Ru9Zn7Sb8 (#225), r2SCAN-optimized geometry | GGA-PBEsol | average Fermi velocity 2.86 ×10⁵ m/s
amorphous In-Ga-Zn-O (In:Ga:Zn = 3:1:2), O atom (neighbours Ga at 1.90 Å (which has 5 O), Zn at 1.91 Å (5 O), In at 2.08 Å (5 O); 2.57 Å from the defect) at an O vacancy (charge +2; the missing O was bonded to 3 In and 1 Zn; nearest metals In at 2.4 Å, In at 2.5 Å, In at 2.6 Å, Zn at 2.8 Å and In at 3.5 Å) | r²SCAN (remark: such values missed their lab check; a learned potential made the glass) | C_Q (e²qQ/h) of ¹⁷O 4.82 MHz | quadrupolar asymmetry parameter η_Q 0.71
the aqueous cleavage of the Si-O bond of Si(OH)3-OSi(OH)3 (a cluster model of SiO2) by water (helped by H2PO4⁻), 3 further explicit waters, etchant at 1 mol/L, an alternative to the lowest path found, associative path | ωB97M-V/SMD//B3LYP-D4 (remark: this method missed its lab check) | Gibbs free energy barrier at 25 °C (largest rise from the reactants or any preceding minimum) 66.7 kJ mol⁻¹
HCOOH* + Cl* → HCOO* + HCl* step on the (111) surface of Cu | rev-vdW-DF2 (remark: this method missed its lab check; the top lies below the separated reactants or products) | reaction barrier referenced to the separately adsorbed reactants 0.71 eV